Compound	Case	Method	Remark	Energy relative to the average O site (charge +1) [eV]
interstitial H in amorphous In-Si-O with an In/Si atomic ratio of 5/1	average for O sites with 3 In nearest neighbors	DFT-r2SCAN	a learned potential made the glass; not checked against measurements	-0.40